Calculated properties

Formula  Space group  Case  Method  Remark  Result  observed
Cs2TaBr2Cl2I2  Fmmm, orthorhombic  -  r2SCAN meta-GGA  -  density 4.564 g/cm³; mean distance to the nearest neighbour 2.850 Å; lattice constant a 10.84 Å; lattice constant b 10.90 Å; lattice constant c 11.47 Å; mean distance from Cl to its nearest neighbour 2.377 Å  -
Ba2GaBi5  I4mm, tetragonal  -  optB88-vdW  -  density of states within about 0.4 eV of the Fermi level 0.529 states/eV per atom  -
Al8P5Bi3  Pm, monoclinic  -  HSE06 hybrid DFT  -  volume 24.1 Å³/atom  -
La2Ti2O7  C2/m  neutral O vacancy (site 1 of 3), 33-atom cell  DD-r2SCANH  doubtful  calculated widest gap near the Fermi level 3.657 eV  undoped La2Ti2O7 (P21): optical gap = 4.0 eV
LiSc2RuO6  P2_1/c, monoclinic  substitutional Zr on the Sc site, site fraction 1/8  MS-PBEl  not the ground state  net spin moment of the cell 11 μB; largest spin moment on one atom 1.980 μB  -
In5P2AsSb2  I-4m2  Sn substituting for In (next to 2 P and 2 Sb), 1 in 25  SOGGA11  doubtful: the k-mesh, or the interpolation on it, may be too coarse  substitution energy 0.49 eV  -
Hf2VPtN  P4/mmm, tetragonal  neutral Pt vacancy, periodic cell with 30 atoms  HSE06 hybrid DFT  -  net spin moment of the cell 8.931 μB; largest spin moment on one atom 1.630 μB  -
Ba2AuP (11-20)  R-3m, rhombohedral  9.3 Å thick layer  HSE06 hybrid DFT  -  calculated band gap 1.13 eV  -
MgSc2Ni  P4/mmm  neutral H interstitial, 32-atom cell  DFT (PBEsol)  -  density of states within about 0.4 eV of the Fermi level 0.764 states/eV per atom  -
Hf2Si (100)  I4/mcm, tetragonal  13.0 Å thick layer  PET-OMat-S (machine-learned potential)  -  surface energy 2.35 J/m2  -
Be2Cd3SSe4  Imm2, orthorhombic  -  HSE06 hybrid DFT  -  formation energy -0.77 eV/atom  -
Cu2CdGeSe2S2  Fmm2, orthorhombic  -  HSE06 hybrid DFT  -  median energy of the optical transitions 5.273 eV  -
SrGeN2  I-42d, tetragonal  -  HSE06 hybrid DFT  -  volume 14.3 Å³/atom  -
Sr5Ca2  C2/m  -  PET-OMAD-S (machine-learned potential)  -  volume 48.4 Å³/atom  -
TaRhP  Pnma  (010) surface, 5.6 Å film  r2SCAN meta-GGA  -  density of states within about 0.2 eV of the Fermi level 0.642 states/eV per atom  -
Mg3Y3CuGe2  P-62m, hexagonal  neutral Y vacancy, periodic cell with 27 atoms  HSE06 hybrid DFT  -  density of states within about 0.4 eV of the Fermi level 0.267 states/eV per atom  -
ScAu8Ga2 (100)  P-1, triclinic  9.9 Å thick layer  r2SCAN meta-GGA  -  density of states within about 0.2 eV of the Fermi level 0.324 states/eV per atom  -
NiAgIn2 (100)  Imm2, orthorhombic  8.8 Å thick layer  HSE06 hybrid DFT  -  work function 4.02 eV  -
Nb4ZnSnC2  P-6m2, hexagonal  -  DFT (PBEsol)  without LO-TO splitting  highest zone-center phonon 656 cm-1  -
TiNbMoZn  P4mm  (110) surface, 4.6 Å film  BEEF-vdW  -  work function 4.54 eV  -
YNbSi (100)  P4/nmm, tetragonal  11.9 Å thick layer  SOGGA  -  work function 3.60 eV  -
PtS2Cl2  C2/m, monoclinic  ultrathin sheet, 1-layer-thick film  HSE06+D3  -  calculated smallest direct gap 1.389 eV  -
Ir2PdGa3 (101)  P4/mmm, tetragonal  11.2 Å thick layer  DFT (PBEsol)  -  work function 4.43 eV  -
Zr2NbPd (110)  P4/mmm, tetragonal  9.5 Å thick layer  HSE06 hybrid DFT  -  work function 3.99 eV  -
HfNbCSn  -  (10-10)-oriented film, thickness ~8 Å, Ge replacing the outermost Sn atoms  HSE06 hybrid DFT  -  work function 3.86 eV  -
Fe3AlGe  R-3m  (10-11) surface, 12.6 Å film  DFT (PBEsol)  -  surface energy 2.12 J/m2  -
PtNiAgAl3  P3m1, trigonal  neutral Pt vacancy, 24-atom supercell, referenced to the pure elements  PET-OMAD-S (machine-learned potential)  -  formation energy 1.26 eV  -
La3NiCu3  P-1  Pt substituting for Cu (next to 2 Cu), 1 in 12  mBEEF  -  density of states within about 0.4 eV of the Fermi level 0.716 states/eV per atom  -
MgO  Fm-3m, cubic  -  HSE06 hybrid DFT  -  calculated widest gap near the Fermi level 6.559 eV; calculated gap between filled and empty levels 6.559 eV  band gap = 7.7 eV (approximate)
Fe9Mo3Co2  Amm2, orthorhombic  -  MACE-MPA-0 (machine-learned potential)  -  energy of mixing from Fe6Co and Mo6Co in the I4/mmm structure 80.27 meV/atom  -
UCo (110)  I2_13, cubic  4.4 Å thick layer  r2SCAN meta-GGA  doubtful: the cells may be in different spin or electronic states, so their differences needn't come from the stated change  surface energy 1.76 J/m2  -
ordered HgS0.5Se0.25Te0.25  Pmm2, orthorhombic  substitutional I on the Se site, site fraction 1/4  r2SCAN meta-GGA  -  substitution energy 0.12 eV  -